Calculated properties

Within HSE06@PBE, AlGa3N4 (space group Cm) (Cm ordering, 46% unlike pairs) is found to have a calculated electronic band gap of 3.77 eV. Experiment gives Al0.25Ga0.75N (alloy) an optical gap of 4.2 eV (film, nanostructure, 10 K, approximate absorption edge, waveguide layer in GaN quantum dot heterostructure, photoluminescence excitation).
TaMo3S6Se2 (space group Imm2) (+2% uniaxial strain parallel to [100]) was studied in PBE+D3(BJ) (remark: doubtful), where its electronic density of states near the Fermi level (within about 0.4 eV) equals 0.237 states/eV per atom.
A two-dimensional crystal of GaSe was studied in PET-OMAD-S (machine-learned potential) (remark: without LO-TO splitting), where its ω_max(Γ) equals 298 cm-1.
Within CHGNet 0.3.0 (machine-learned potential), CaF2-type CoSi2 (+1.2% uniaxial strain parallel to [111]) is found to have a lowest zone-center optical phonon frequency (negative if imaginary) of -34.99 cm-1.